DFT results

ZnFeAuSe3 [P21] / r²SCAN+rVV10 / net magnetization: 0.01 μB/atom
monoclinic titanium ruthenium oxide (Ti₂RuO₇) [#14] / r²SCAN+rVV10 / net magnetization: 0.00 μB/atom
orthorhombic niobium iron germanide (Nb₄Fe₂Ge) [#65] / PBEsol (remark: the magnetic order is undecided) / net magnetization: 0.33 μB/atom
orthorhombic rubidium barium bismuth telluride (RbBa₂BiTe) [#62] / r²SCAN+rVV10 / net magnetization: 0.00 μB/atom
orthorhombic PdTaBO₆ [#33] / r²SCAN / net magnetization: 0.00 μB/atom
monoclinic lithium oxide (Li₃O) [#11] / r²SCAN / net magnetization: 0.00 μB/atom
orthorhombic yttrium cobalt titanium nitride (Y₂CoTi₂N₅) [#71] / r²SCAN / net magnetization: 0.00 μB/atom
trigonal barium manganese tantalum oxide (Ba₈Mn₃Ta₄O₂₄) [#164] / r²SCAN+U / net magnetization: 0.00 μB/atom
tetragonal Ti-Mn-Al compound Ti₂MnAl₅ [#123] / PBEsol / net magnetization: 0.00 μB/atom
orthorhombic calcium iron rhodium boride (Ca₂FeRh₄B₄) [#69] / PBEsol / net magnetization: 0.00 μB/atom
monoclinic manganese aluminum arsenide (Mn₃AlAs₃) [#8] / r²SCAN+rVV10 (remark: the magnetic order is undecided) / net magnetization: 0.22 μB/atom
monoclinic Te₂S₅ [#13] / r²SCAN+rVV10 / net magnetization: 0.00 μB/atom
rhombohedral Zr₄Ti₃TaMn₁₂Ni₄ [#146] / r²SCAN (remark: the magnetic order is undecided) / net magnetization: 0.53 μB/atom
Nb2MnB2 [P4/mbm] / PBEsol (remark: the magnetic order is undecided) / net magnetization: 0.08 μB/atom
orthorhombic silver zinc ruthenium oxide (Ag₂ZnRuO₄) [#51] / r²SCAN / net magnetization: 0.00 μB/atom
CsCl-type cesium auride / r²SCAN / net magnetization: 0.00 μB/atom
trigonal Ag₁₁Mg₁₁Fe₃AlO₃F₃₉ [#143] / r²SCAN (remark: the magnetic order is undecided) / net magnetization: 0.07 μB/atom
triclinic niobium carbide (Nb₆C) [#2] / r²SCAN / net magnetization: 0.00 μB/atom
hexagonal CoNiP [P-62m] / r²SCAN (remark: the magnetic order is undecided) / net magnetization: 0.00 μB/atom
tetragonal zinc aluminum selenide (ZnAl₂Se₄) [#98] / r²SCAN / net magnetization: 0.00 μB/atom
tetragonal lead vanadium oxide (PbV₄O₉) [#85] / r²SCAN+U / net magnetization: 0.00 μB/atom
monoclinic Mg₂VSe₄F [#11] / r²SCAN+rVV10 (remark: the magnetic order is undecided) / net magnetization: 0.00 μB/atom
orthorhombic niobium vanadium sulfide (NbVS₄) [#59] / r²SCAN+rVV10 (remark: the magnetic order is undecided) / net magnetization: 0.00 μB/atom
V4CuGa3 [P-4m2] / r²SCAN / net magnetization: 0.00 μB/atom
cubic bismuth niobate (BiNbO₄) [#198] / r²SCAN / net magnetization: 0.00 μB/atom
orthorhombic niobium manganese silicide (Nb₂Mn₄Si₅) [#72] / r²SCAN / net magnetization: 0.00 μB/atom
tetragonal mercury manganese sulfide (HgMnS₂) [#122] / r²SCAN / net magnetization: 0.00 μB/atom
orthorhombic FeScGeSe₅ [#31] / r²SCAN+rVV10 / net magnetization: 0.00 μB/atom
tetragonal Fe-Pd-Ag compound Fe₂PdAg [#123] / r²SCAN (remark: the magnetic order is undecided) / net magnetization: 1.53 μB/atom
LaFeSi [P-6m2] / r²SCAN / net magnetization: 0.00 μB/atom
orthorhombic vanadium monohydride (VH) [#66] / r²SCAN / net magnetization: 0.00 μB/atom
monoclinic Ca-Sn compound CaSn₂ [#12] / r²SCAN+rVV10 / net magnetization: 0.00 μB/atom